{"compound": "(110) CuAu-type LiBi surface", "system": "18.8 Å slab", "method": "CHGNet 0.3.0 (machine-learned potential)", "surface energy γ [J/m^2]": 0.11}